First-principles data

| formula | system | theory | remark | result |
|---|---|---|---|---|
| amorphous indium zinc oxide with an atomic In:Zn ratio of 1:1 | O atom (bonded to 1 In and 3 Zn at 1.95 to 2.20 Å), defect-free, quenched sample 2 | r2SCAN with semicore states | such values missed their lab check; a learned potential made the glass; the sign means little, as η is near 1 | quadrupole coupling C_Q of ¹⁷O 1.40 MHz |
| amorphous indium gallium zinc oxide with an atomic ratio of In:Ga:Zn = 10:1:1 | O atom (bonded to 4 In; 2.85 Å from the defect) at an O vacancy (charge +2; the missing O was bonded to 2 In and 1 Zn; nearest metals In at 2.1 Å, Zn at 2.2 Å, In at 2.6 Å, In at 3.3 Å and In at 3.4 Å) | HSE06 on r2SCAN geometries | such values missed their lab check; a learned potential made the glass; the sign means little, as η is near 1 | quadrupole coupling C_Q of ¹⁷O 1.15 MHz |
| amorphous In-Ga-Zn oxide (In:Ga:Zn = 3:1:2) | O atom (bonded to 1 In, 1 Ga and 1 Zn at 1.82 to 2.13 Å), defect-free, quenched sample 2 | r2SCAN with semicore states | such values missed their lab check; a learned potential made the glass | quadrupole coupling C_Q of ¹⁷O 5.08 MHz |
| amorphous indium gallium zinc oxide with an atomic ratio of In:Ga:Zn = 5:1:6 | O atom (bonded to 1 In and 2 Ga; 3.41 Å from the defect) at an O vacancy holding one H (charge -1; as H on metal; the missing O was bonded to 2 In and 2 Zn; nearest metals Zn at 2.0 Å, Zn at 2.1 Å, In at 2.1 Å, In at 2.3 Å and In at 3.7 Å) | r²SCAN | such values missed their lab check; a learned potential made the glass; metals trap two of the electrons, and in HSE06 such forms are almost never as stable as charge +1; includes a lasting rearrangement of the glass | quadrupole coupling C_Q of ¹⁷O 5.82 MHz; field-gradient asymmetry η 0.19 |
| amorphous indium gallium oxide with an atomic In:Ga ratio of 1:5 | O atom (bonded to 3 Ga; 3.68 Å from the defect) at interstitial H (charge -1; as a hydroxyl; nearest metals Ga at 2.5 Å, Ga at 2.5 Å, Ga at 2.7 Å, Ga at 3.0 Å and Ga at 3.1 Å) | r²SCAN | such values missed their lab check; a learned potential made the glass; metals trap two of the electrons, and in HSE06 such forms are almost never as stable as charge +1; includes a lasting rearrangement of the glass | quadrupole coupling C_Q of ¹⁷O 4.28 MHz; field-gradient asymmetry η 0.31 |
| a-InGaZnO₄ | O atom (bonded to 2 In, 1 Ga and 1 Zn; 2.93 Å from the defect) at an O vacancy holding one H (charge -1; as H on metal; the missing O was bonded to 1 In, 1 Ga and 1 Zn; nearest metals Zn at 2.0 Å, In at 2.1 Å, Ga at 2.2 Å, Ga at 2.6 Å and Ga at 2.9 Å) | HSE06 on r2SCAN geometries | such values missed their lab check; a learned potential made the glass; it may ionize in a larger cell; metals trap two of the electrons, and in HSE06 such forms are almost never as stable as charge +1; the sign means little, as η is near 1 | quadrupole coupling C_Q of ¹⁷O -2.67 MHz |
| amorphous In-Ga-Zn oxide (In:Ga:Zn = 3:1:1) | O atom (bonded to 2 In and 1 Ga; 3.74 Å from the defect) at an O vacancy (charge 0; the missing O was bonded to 2 In and 1 Ga; nearest metals Ga at 1.6 Å, In at 1.9 Å, In at 2.6 Å, In at 3.5 Å and In at 3.7 Å) | r²SCAN | such values missed their lab check; a learned potential made the glass; it may ionize in a larger cell | quadrupole coupling C_Q of ¹⁷O 5.47 MHz; field-gradient asymmetry η 0.44 |
| amorphous In-Ga-Zn oxide (In:Ga:Zn = 3:2:1) | O atom (bonded to 2 In, 1 Ga and 1 Zn; 2.73 Å from the defect) at interstitial H (charge -1; as H on metal; nearest metals In at 1.7 Å, Zn at 2.8 Å, In at 3.1 Å, Ga at 3.2 Å and Ga at 3.2 Å) | r²SCAN | such values missed their lab check; a learned potential made the glass; usually not the lowest form at this charge | quadrupole coupling C_Q of ¹⁷O -3.33 MHz; field-gradient asymmetry η 0.43 |